DFT results

Formula & Space group & Case & Theory & r2SCAN T$_{c}$ for p-type doping of 0.1 holes per atom [K] & r2SCAN superconducting transition temperature from anisotropic theory with 0.1 holes per atom [K] & Electron-phonon coupling strength calculated with r2SCAN at a hole concentration of 0.1 per atom & ω$_{log}$ (r2SCAN, 0.1 holes/atom) [meV] \\
\hline
alpha-SnS & Pnma & carriers: holes, per-atom: 0.1 & DFT-r2SCAN & 12.7 & 14.1 & 1.26 & 11.0 \\
zinc-blende CdS & - & carriers: holes, per-atom: 0.1 & DFT-r2SCAN & 0.0 & 0.0 & 0.16 & 8.4 \\
HTbTe & P$\bar{6}$m2 & carriers: holes, per-atom: 0.1 & DFT-r2SCAN & 7.5 & 7.7 & 0.79 & 17.3 \\
Cu$_{2}$GeS$_{2}$Te & Cc & carriers: holes, per-atom: 0.1 & DFT-r2SCAN & 0.0 & 0.0 & 0.31 & 12.3 \\
Pb3SnTe4 & R-3m & carriers: holes, per-atom: 0.1 & DFT-r2SCAN & 10.6 & 10.9 & 1.62 & 6.7 \\
Cd$_{2}$S$_{3}$Zn & Cmc2$_{1}$ & carriers: holes, per-atom: 0.1 & DFT-r2SCAN & 0.0 & 0.0 & 0.20 & 8.2 \\
InScTe$_{3}$ & R3c & carriers: holes, per-atom: 0.1 & DFT-r2SCAN & 2.3 & 2.4 & 0.75 & 5.5 \\
KInO & C2/m & carriers: holes, per-atom: 0.1 & DFT-r2SCAN & 1.7 & 1.7 & 0.54 & 11.7 \\